First-principles data

crystal & symmetry & theory & effective mass of holes in the b direction [m_0] & m* of holes at 9° from the a-axis [m_0] & m* of holes at 9° from the normal to (001) [m_0] \\
\hline
WP$_2$O$_7$ & P2$_1$, No. 4 & r²SCAN+U & 6.7 & 11 & 26 \\